{"compound": "CoSi₂", "space_group": "No. 225", "system": "F diffusing interstitially, at the highest-energy saddle point for 3D diffusion, F coordinated by 1 Si and 1 Co", "method": "DFT-r2SCAN", "shortest F-Si distance [Å]": 1.70, "shortest F-Co distance [Å]": 1.91, "distance of F from the nearest ideal Si site [Å]": 1.17, "length of F's hop [Å]": 1.51}